DFT results

PtGe2O4 (space group #14); rev-vdW-DF2; median ħω of optical transitions 4.331 eV
Rh4La3Ge4 (space group #71), biaxially strained by +3% in the (001) plane, cell otherwise fixed; PBEsol; electronic density of states near the Fermi level (within about 0.4 eV) 0.635 states/eV per atom; strain-induced change in total energy 27.45 meV/atom; mean in-plane stress σ∥ (positive = tensile) 6.932 GPa
VRbN2 (space group #227); PET-OMat-S+D3(BJ) (machine-learned potential); bulk modulus B0 109 GPa
Ni8PtFeMn2 (space group #8), biaxial ε∥ = +0.8%, (100) plane; r2SCAN; mean atomic volume 11.7 Å3/atom